{"compound": "bare Pd(111)", "system": "surface Pd atom (bonded to 9 Pd, and to W of the adsorbate; 0.1 Å above the adsorbate-free surface's top heavy atom; one of 3 alike) beside the adsorbed product of the step WF6 → WF5* + F*, coverage 0.95 per nm²", "method": "RPBE ΔSCF on r2SCAN+rVV10 geometries", "remark": "its lab check passed, but had no case like this; the product may have lower forms", "Pd 3d5/2 binding energy (referenced to the Fermi level, calibrated to one measured line) [eV]": 335.34, "Pd 3d5/2 binding energy shift relative to the substrate peak [eV]": 0.25}